r²SCAN gives the Σ5 (001) twist grain boundary in diamond-cubic Si a closest Si-Si contact distance of 2.26 Å.
r²SCAN predicts that the (331) twin boundary in C54 TiSi2 (with a the shortest axis and c the longest) has a nearest-neighbour Si–Si spacing (minimum) of 2.47 Å, a nearest-neighbour Si–Ti spacing (minimum) of 2.47 Å and a nearest-neighbour Ti–Ti spacing (minimum) of 2.89 Å.